Simulation summary

Within PET-MAD, by classical dynamics, Sc2O in I4_1/amd (temperature: 1600) is found to have a mean αL (300–1600 K) from uMLIP molecular dynamics of 17.1 ppm/K.
MnCo3Si4 in R3 (temperature: 1600) was studied in PET-OMat, by classical dynamics, where its mean αL (300–1600 K) from uMLIP molecular dynamics equals 13.4 ppm/K.
MnWO4 in P2/c (temperature: 1600) was studied in PET-OMat, by classical dynamics, where its mean αL (300–1600 K) from uMLIP molecular dynamics equals 12.5 ppm/K.